Calculated properties

Q: What does r2SCAN+D3(BJ) give for substitutional nitrogen on the oxygen site in Ba₂RuInO₆ (Fm3̄m) (1 out of 18) (remark: not the ground state; doubtful: it includes the strain energy of another functional's geometry)?
A: The substitution energy E_sub is 4.12 eV.

Q: What does DFT-r2SCAN give for substitutional gallium on the magnesium site in Mg₂AgInS₄ (I4̄2m) (1 out of 10)?
A: The substitution energy E_sub is 2.97 eV.

Task: estimate the r2SCAN+rVV10 result for Ge substituting for Al in WAlO4 (C2/m) (1 in 6).
Answer: substitution energy E_sub 4.43 eV

Task: estimate the DFT-r2SCAN result for substitutional tantalum on the molybdenum site in Zn₂Mo₃O₈ (P6₃mc) (1 out of 6) (remark: doubtful: it includes the strain energy of another functional's geometry).
Answer: substitution energy E_sub -1.70 eV